DFT results

[r²SCAN ΔSCF on r²SCAN+rVV10 geometries] clean GaAs(110) slab, surface As atom (bonded to 2 Ga, and to O of the adsorbate; 1.2 Å above the adsorbate-free surface's top heavy atom) beside intact adsorbed O2, coverage = 0.74/nm2 (remark: its lab check passed, but had no case like this; a bond of the surface opens): core-level As 3d5/2 binding-energy shift (relative to the substrate's own line) = 0.78 eV, initial-state part of the As 3d5/2 shift (relative to the substrate's own line) = 0.42 eV, final-state (screening) part of the As 3d5/2 shift (relative to the substrate's own line) = 0.36 eV